formula  system  theory  remark  result
gaseous Si(GeH3)(NMe2)2  name: bis(dimethylamido)(germyl)silicon  ωB97M-V//ωB97X-D3(BJ)  not checked against measurements  electron affinity E(optimized neutral) − E(optimized anion) 1.45 eV
gaseous ScCpBr  name: bromo(cyclopentadienyl)scandium  ωB97M-V//ωB97X-D3(BJ)  not checked against measurements; a ground state's spin is unsure  electron affinity E(optimized neutral) − E(optimized anion) 0.45 eV
gaseous NiCl(NCMe)  name: (acetonitrile)chloronickel  ωB97M-V//ωB97X-D3(BJ)  not checked against measurements  adiabatic electron affinity (rearranged anion) 1.06 eV
gaseous La(NH2)(OiPr)  name: amido(isopropoxo)lanthanum  ωB97M-V//ωB97X-D3(BJ)  not checked against measurements  electron affinity E(optimized neutral) − E(optimized anion) 0.64 eV